DFT results

Crystal  Symmetry  Theory  ΔE vs. 1T structure [meV/atom]
HfS2  Pa-3  vdW-DF-C09  257.2